Simulation summary

* Pr2Cu7Al3 [P2/m]: phonons alone in r2SCAN, at 300 K electron mean free path λ at room temperature (r2SCAN) 7.8 nm
* Sc3S4 [I4/mmm, No. 139]: phonons alone in r2SCAN, at 300 K electron mean free path λ at room temperature (r2SCAN) 9.3 nm
* LaIrCu [Imma]: phonons alone in r2SCAN, at 300 K electron mean free path λ at room temperature (r2SCAN) 4.7 nm
* MgNi3Si2 [Imm2, No. 44]: phonons alone in r2SCAN, at 300 K electron mean free path λ at room temperature (r2SCAN) 9.9 nm
* Zr3NiC [Cmcm, No. 63]: phonons alone in r2SCAN, at 300 K electron mean free path λ at room temperature (r2SCAN) 4.9 nm
* MgRu2Sb [Fm-3m]: phonons alone in r2SCAN, at 300 K electron mean free path λ at room temperature (r2SCAN) 30.1 nm
* L10 PdZn [P4/mmm]: phonons alone in r2SCAN, at 300 K electron mean free path λ at room temperature (r2SCAN) 30.9 nm
* Zr4PdGa [I422, No. 97]: phonons alone in r2SCAN, at 300 K electron mean free path λ at room temperature (r2SCAN) 2.0 nm